First-principles data

| formula | space group | system | method | remark | ΔEf [eV atom⁻¹] | lab value |
|---|---|---|---|---|---|---|
| cubic SrMoO₃ | - | - | r²SCAN | doubtful: it includes the strain energy of another functional's geometry | -2.65 | formation enthalpy = -306 kcal/mol (298 K) |
| InB₅As₂Sb₄ | P3m1, #156 | - | WC | doubtful: it includes the strain energy of another functional's geometry | 0.31 | - |
| lead zirconium oxide Pb₃Zr₂O₇ | I4/mmm, #139 | - | PBE | doubtful: it includes the strain energy of another functional's geometry | -2.17 | - |
| Mo₂SSeTe₂ | P6̄m2, #187 | P6̄m2-ordered, unlike-pair fraction 14% | r²SCAN | doubtful: it includes the strain energy of another functional's geometry | -0.54 | - |
| tin tungsten telluride SnWTe₄ | P6̄m2, #187 | - | AM05 | doubtful: it includes the strain energy of another functional's geometry | 0.04 | - |
| hafnium tungsten silicide HfWSi₄ | C2/m, #12 | - | r²SCAN | doubtful: it includes the strain energy of another functional's geometry | -0.28 | - |
| CdNiSeTe | Cm, #8 | - | PBE | doubtful: it includes the strain energy of another functional's geometry | -0.24 | - |
| EuRu₂CGe | Cmcm, #63 | - | PBE+U | - | -0.25 | - |
| WPtSe₂Te₂ | P2/m, #10 | - | PW91 | doubtful: it includes the strain energy of another functional's geometry | -0.11 | - |
| tungsten molybdenum carbide WMoC | R3m, #160 | - | PET-MAD-S 1.6 (machine-learned potential) | - | -0.07 | - |
| Mg3Cd3S4Se2 | Cm | - | SevenNet-l3i5+D3(BJ) (machine-learned potential) | - | -1.01 | - |
| ZrGeO₄ | Cmmm, #65 | - | SevenNet-l3i5 (machine-learned potential) | - | -2.38 | - |